Computed values

r2SCAN+rVV10 predicts that K2SrTe (I4/mmm) has an atomic volume of 56 Å3/atom.
DFT-r2SCAN predicts that Li4Cu3Ge2C6 (P321) (spin-orbit: if heavy) has a ρ(300 K) for 8 nm × 8 nm wire (r2SCAN, SOC-corrected where applicable) of 23.9 μΩ-cm.
DFT-r2SCAN gives the (102) surface of Fe3Ni3B2 (P21) a specific surface energy of 2.5 J m-2.
DFT-r2SCAN predicts that ScInS2 (R-3m) has a shear modulus of elasticity of 30 GPa and a modulus of elasticity of 75 GPa.
DFT-r2SCAN gives Y3AgCuAuTe6 (P3) (temperature: 300) a c-axis κ_lat at 300 K from first-principles Boltzmann transport (r²SCAN) of 0.44 W/(m·K).
r2SCAN+rVV10 predicts that InSbSeS2 (R-3m) (remark: with a line 90% as strong at 280 cm⁻¹) has a phonon frequency ω of the strongest Raman-active mode with ω > 50 cm⁻¹ of 179 cm⁻¹.
DFT-r2SCAN predicts that the Ti3Sb (111) surface (Pm-3n) has a specific surface energy of 1.6 J m-2.
DFT-r2SCAN gives the Pd2Cu11Zn7 (001) surface (I4/mmm) (another termination) a work function of 4.2 eV.
DFT-r2SCAN predicts that Na4B5C5 (Cm) has a calculated electronic band gap of 0.0 eV.
r2SCAN+U gives HBO2 (R-3m) a total magnetic moment per atom of 0.0 Bohr magnetons per atom.
r2SCAN+rVV10 gives BaCu2GeSe4 (P3121) a shear modulus of elasticity of 27 GPa and a modulus of elasticity of 70 GPa.
r2SCAN+rVV10 predicts that ThRhSn (P-62m) has a total magnetic moment per atom of 0.0 Bohr magnetons per atom.